monoclinic TlRuO4Cl in C2/m, monoclinic was studied in r²SCAN+rVV10, where its mean Bader charge (Tl) equals 1.34 e, its mean Bader charge (Ru) equals 2.22 e, its mean Bader charge (Cl) equals -0.50 e and its mean Bader charge (O) equals -0.76 e. Within r²SCAN+rVV10, rhombohedral Ba8SbP3Br4 in R-3m, rhombohedral is found to have a mean Bader charge (Ba) of 1.37 e, a mean Bader charge (Sb) of -1.80 e, a mean Bader charge (P) of -1.90 e and a mean Bader charge (Br) of -0.85 e. Within r²SCAN, tetragonal LaIrSi in P4/nmm, tetragonal is found to have a mean Bader charge (La) of 1.27 e, a mean Bader charge (Ir) of -1.45 e and a mean Bader charge (Si) of 0.18 e. Within r²SCAN, tetragonal YMg4In2 in P42/mnm, tetragonal is found to have a mean Bader charge (Y) of 1.56 e, a mean Bader charge (Mg) of 1.15 e and a mean Bader charge (In) of -3.08 e. hexagonal EuTl3 in P63/mmc, hexagonal was studied in r²SCAN, where its mean Bader charge (Eu) equals 1.25 e and its mean Bader charge (Tl) equals -0.42 e. Within r²SCAN, orthorhombic RbLiTiO3 in Cmcm, orthorhombic is found to have a mean Bader charge (Rb) of 0.82 e, a mean Bader charge (Li) of 0.91 e, a mean Bader charge (Ti) of 2.21 e and a mean Bader charge (O) of -1.31 e. orthorhombic Zr4GeP2 in Cmcm, orthorhombic was studied in r²SCAN, where its mean Bader charge (Zr) equals 1.43 e, its mean Bader charge (Ge) equals -1.81 e and its mean Bader charge (P) equals -1.95 e. Tl2Hg2PtBr8 in C2/m was studied in r²SCAN+rVV10, where its mean Bader charge (Tl) equals 0.72 e, its mean Bader charge (Hg) equals 0.71 e, its mean Bader charge (Pt) equals 0.33 e and its mean Bader charge (Br) equals -0.40 e. Within r²SCAN+rVV10, C13H9ClOS in P21 is found to have a mean Bader charge (C) of 0.03 e, a mean Bader charge (H) of 0.09 e, a mean Bader charge (O) of -1.20 e, a mean Bader charge (S) of 0.28 e and a mean Bader charge (Cl) of -0.25 e. CaIr4Bi12 in Im-3 was studied in r²SCAN+rVV10, where its mean Bader charge (Ca) equals 1.39 e, its mean Bader charge (Ir) equals -0.84 e and its mean Bader charge (Bi) equals 0.16 e. tetragonal Ta5W4Ru in P4/mmm, tetragonal was studied in r²SCAN, where its mean Bader charge (Ta) equals 0.81 e, its mean Bader charge (W) equals -0.70 e and its mean Bader charge (Ru) equals -1.22 e. tetragonal Sn2OF2 in P42/nmc, tetragonal was studied in r²SCAN, where its mean Bader charge (Sn) equals 1.50 e, its mean Bader charge (O) equals -1.32 e and its mean Bader charge (F) equals -0.84 e. Within r²SCAN, Ni5Rh2Pt2 in C2/m is found to have a mean Bader charge (Ni) of 0.24 e, a mean Bader charge (Rh) of -0.08 e and a mean Bader charge (Pt) of -0.52 e. Within r²SCAN+rVV10, triclinic C11H12FIN4O3 in P1, triclinic is found to have a mean Bader charge (C) of 0.59 e, a mean Bader charge (H) of 0.23 e, a mean Bader charge (O) of -1.15 e, a mean Bader charge (N) of -1.31 e, a mean Bader charge (I) of 0.23 e and a mean Bader charge (F) of -0.69 e. tetragonal CrFeRh2 in I-4m2, tetragonal was studied in r²SCAN, where its mean Bader charge (Cr) equals 0.87 e, its mean Bader charge (Fe) equals 0.44 e and its mean Bader charge (Rh) equals -0.65 e. Within r²SCAN, monoclinic Y2Mg3Ru2 in C2/m, monoclinic is found to have a mean Bader charge (Y) of 1.51 e, a mean Bader charge (Mg) of 1.13 e and a mean Bader charge (Ru) of -3.21 e. Within r²SCAN+rVV10, orthorhombic SrCd2Br6·8H2O in P21212, orthorhombic is found to have a mean Bader charge (Sr) of 1.72 e, a mean Bader charge (Cd) of 1.09 e, a mean Bader charge (O) of -1.26 e, a mean Bader charge (H) of 0.62 e and a mean Bader charge (Br) of -0.62 e. Within r²SCAN+U, trigonal Sn2VF6 in P-3m1, trigonal is found to have a mean Bader charge (Sn) of 1.59 e, a mean Bader charge (V) of 1.66 e and a mean Bader charge (F) of -0.81 e. Ca3Mg9Pd2 in Immm was studied in r²SCAN, where its mean Bader charge (Ca) equals 1.28 e, its mean Bader charge (Mg) equals 0.46 e and its mean Bader charge (Pd) equals -3.97 e. Within r²SCAN, tetragonal Y3ScAg2 in P4/mmm, tetragonal is found to have a mean Bader charge (Y) of 1.23 e and a mean Bader charge (Ag) of -1.69 e. tetragonal Ra3In2O5Br2 in I4/mmm, tetragonal was studied in r²SCAN, where its mean Bader charge (Ra) equals 1.59 e, its mean Bader charge (In) equals 1.86 e, its mean Bader charge (O) equals -1.39 e and its mean Bader charge (Br) equals -0.78 e. hexagonal ScAuGe in P-62m, hexagonal was studied in r²SCAN, where its mean Bader charge (Sc) equals 1.60 e, its mean Bader charge (Au) equals -0.95 e and its mean Bader charge (Ge) equals -0.65 e. Within r²SCAN, orthorhombic HfZrB3 in Cmcm, orthorhombic is found to have a mean Bader charge (Hf) of 1.28 e, a mean Bader charge (Zr) of 1.67 e and a mean Bader charge (B) of -0.98 e. Within r²SCAN+rVV10, monoclinic RbTaS3 in P21/m, monoclinic is found to have a mean Bader charge (Rb) of 0.84 e, a mean Bader charge (Ta) of 2.13 e and a mean Bader charge (S) of -0.99 e. Within r²SCAN, tetragonal Ni9ZnSi2 in P4/mmm, tetragonal is found to have a mean Bader charge (Ni) of -0.14 e, a mean Bader charge (Zn) of 0.32 e and a mean Bader charge (Si) of 0.46 e. monoclinic BaAl2TeO6 in C2/c, monoclinic was studied in r²SCAN, where its mean Bader charge (Ba) equals 1.61 e, its mean Bader charge (Al) equals 2.56 e, its mean Bader charge (Te) equals 2.46 e and its mean Bader charge (O) equals -1.53 e. orthorhombic PaTeClO6 in Imma, orthorhombic was studied in r²SCAN, where its mean Bader charge (Pa) equals 3.06 e, its mean Bader charge (Te) equals 3.53 e, its mean Bader charge (Cl) equals 0.23 e and its mean Bader charge (O) equals -1.14 e. Within r²SCAN, LaPt2Al5 in Immm is found to have a mean Bader charge (La) of 1.56 e, a mean Bader charge (Pt) of -4.29 e and a mean Bader charge (Al) of 1.40 e. Within r²SCAN, monoclinic LaMg2Cu2 in C2/m, monoclinic is found to have a mean Bader charge (La) of 1.29 e, a mean Bader charge (Mg) of 1.00 e and a mean Bader charge (Cu) of -1.65 e. orthorhombic Sr2ScAlO5 in Cmc21, orthorhombic was studied in r²SCAN, where its mean Bader charge (Sr) equals 1.59 e, its mean Bader charge (Sc) equals 2.03 e, its mean Bader charge (Al) equals 2.54 e and its mean Bader charge (O) equals -1.55 e. triclinic NiRh2F12 in P-1, triclinic was studied in r²SCAN+U+rVV10, where its mean Bader charge (Ni) equals 1.57 e, its mean Bader charge (Rh) equals 2.27 e and its mean Bader charge (F) equals -0.51 e. Within r²SCAN, orthorhombic BaIrP in Cmce, orthorhombic is found to have a mean Bader charge (Ba) of 1.30 e, a mean Bader charge (Ir) of -0.83 e and a mean Bader charge (P) of -0.47 e.